With PBEsol, we obtain for a two-dimensional crystal of GeSSe (isotropic in-plane strain of +1%) (remark: doubtful: the gap is so narrow that the bands may be crossed or inverted) a theoretical minimum vertical band gap of 0.692 eV.

With PBEsol, we obtain for Co2P (Fm-3m) a bulk modulus B_0 of 248 GPa.